Simulation summary

Calculations on a vacancy of O in theta-Al2O3 (space group C2/m) (charge -1, spin 1/2, on the O site with 3 Al at a mean 1.79 Å, about Cs symmetry, nucleus: O with 4 Al at 1.79 to 2.07 Å, 2.07 Å from the atom with the most spin, mean of 2 alike) with HSE yield a p-orbital spin population in the atom's PAW sphere of 0.015 electrons.

With HSE, we obtain for V$_{O}$ in bixbyite yttrium oxide (charge +1, spin 1/2, about C1 symmetry, nucleus: O with 4 Y at 2.24 to 2.34 Å, 4.54 Å from the atom with the most spin) a p-orbital spin population in the atom's PAW sphere of 0.009 electrons.